DFT results

amorphous In-Ga oxide (In:Ga = 1:5), O atom (bonded to 3 Ga; 2.88 Å from the defect) at an O vacancy (charge 0; the missing O was bonded to 1 In and 2 Ga; nearest metals In at 1.5 Å, Ga at 1.8 Å, Ga at 2.5 Å, Ga at 3.4 Å and Ga at 3.7 Å) / DFT-r2SCAN (remark: such values missed their lab check; a learned potential made the glass) / quadrupole coupling C_Q of ¹⁷O: 5.60 MHz / field-gradient asymmetry η: 0.40
amorphous indium gallium zinc oxide with an atomic ratio of In:Ga:Zn = 2:1:1, O atom (bonded to 2 In and 1 Ga; 3.15 Å from the defect) at interstitial H (charge +1; as a hydroxyl; nearest metals Zn at 2.5 Å, In at 2.6 Å, In at 2.7 Å, In at 2.9 Å and In at 3.2 Å) / HSE06 on r2SCAN geometries (remark: such values missed their lab check; a learned potential made the glass) / quadrupole coupling C_Q of ¹⁷O: 4.68 MHz
amorphous indium gallium zinc oxide with an atomic ratio of In:Ga:Zn = 4:1:1, O atom (neighbours Ga at 1.88 Å (which has 4 O), In at 2.10 Å (5 O), In at 2.11 Å (4 O); 2.62 Å from the defect) at an O vacancy (charge 0; the missing O was bonded to 4 In; nearest metals In at 1.7 Å, In at 1.9 Å, In at 2.4 Å, In at 2.7 Å and In at 3.5 Å) / LAK on r2SCAN geometries (remark: such values missed their lab check; a learned potential made the glass) / quadrupole coupling C_Q of ¹⁷O: 2.24 MHz / field-gradient asymmetry η: 0.27
a-In₂O₃, O atom (bonded to 4 In; 2.98 Å from the defect) (the lower in coupling of 2 such) at an O vacancy holding one H (charge +1; as H on metal; the missing O was bonded to 3 In; nearest metals In at 2.3 Å, In at 2.7 Å, In at 2.8 Å, In at 2.8 Å and In at 3.6 Å) / LAK on r2SCAN geometries (remark: such values missed their lab check; a learned potential made the glass) / quadrupole coupling C_Q of ¹⁷O: 2.22 MHz
a-InGaZnO₄, O atom (bonded to 2 In and 1 Ga; 3.14 Å from the defect) at interstitial H (charge -1; as H on metal; nearest metals In at 1.9 Å, In at 2.2 Å, Ga at 2.6 Å, Ga at 2.6 Å and Zn at 2.8 Å) / LAK on r2SCAN geometries (remark: such values missed their lab check; a learned potential made the glass; usually not the lowest form at this charge) / quadrupole coupling C_Q of ¹⁷O: 5.02 MHz
amorphous Ga-Zn oxide (Ga:Zn = 1:1), O atom (bonded to 2 Ga and 1 Zn at 1.83 to 2.00 Å) (the higher in coupling of 2 such), defect-free, quenched sample 1 / HSE06 on r2SCAN geometries (remark: such values missed their lab check; a learned potential made the glass) / quadrupole coupling C_Q of ¹⁷O: 6.03 MHz
amorphous indium gallium zinc oxide with an atomic ratio of In:Ga:Zn = 1:1:4, O atom (bonded to 1 Ga and 3 Zn; 3.25 Å from the defect) at an O vacancy holding one H (charge +1; as H on metal; the missing O was bonded to 1 In, 1 Ga and 2 Zn; nearest metals Ga at 1.9 Å, Zn at 2.0 Å, In at 2.5 Å, Zn at 2.6 Å and Zn at 3.3 Å) / LAK on r2SCAN geometries (remark: such values missed their lab check; a learned potential made the glass) / quadrupole coupling C_Q of ¹⁷O: 2.21 MHz
amorphous In-Ga-Zn oxide (In:Ga:Zn = 1:3:6), O atom (bonded to 2 In and 2 Zn; 3.80 Å from the defect) at interstitial H (charge +1; as a hydroxyl; nearest metals Zn at 2.4 Å, Zn at 2.5 Å, Zn at 2.7 Å, Ga at 2.9 Å and In at 2.9 Å) / LAK on r2SCAN geometries (remark: such values missed their lab check; a learned potential made the glass) / quadrupole coupling C_Q of ¹⁷O: 2.00 MHz
amorphous indium gallium zinc oxide with an atomic ratio of In:Ga:Zn = 1:3:2, O atom (bonded to 2 Ga and 1 Zn at 1.83 to 1.96 Å) (the lower in coupling of 2 such), quenched, defect-free, sample ID 7 / DFT-r2SCAN (remark: such values missed their lab check; a learned potential made the glass) / quadrupole coupling C_Q of ¹⁷O: 4.50 MHz / field-gradient asymmetry η: 0.27
amorphous indium gallium zinc oxide with an atomic ratio of In:Ga:Zn = 2:2:1, O atom (bonded to 1 In, 1 Ga and 1 Zn at 1.78 to 2.16 Å), quenched, defect-free, sample ID 4 / LAK on r2SCAN geometries (remark: such values missed their lab check; a learned potential made the glass) / quadrupole coupling C_Q of ¹⁷O: -3.16 MHz
amorphous In-Ga-Zn oxide (In:Ga:Zn = 5:1:3), O atom (bonded to 3 In and 1 Zn; 3.02 Å from the defect) at an O vacancy holding two H (charge +2; as one H on metal and a hydroxyl; the missing O was bonded to 2 In and 1 Zn; nearest metals In at 2.0 Å, In at 2.1 Å, Zn at 2.3 Å, In at 3.2 Å and Zn at 3.3 Å) / LAK on r2SCAN geometries (remark: such values missed their lab check; a learned potential made the glass) / quadrupole coupling C_Q of ¹⁷O: -1.25 MHz
In-Zn-O in the amorphous phase (In:Zn at. ratio 2:1), O atom (bonded to 4 In at 2.12 to 2.27 Å), quenched, defect-free, sample ID 1 / r2SCAN with semicore states (remark: such values missed their lab check; a learned potential made the glass) / quadrupole coupling C_Q of ¹⁷O: 1.86 MHz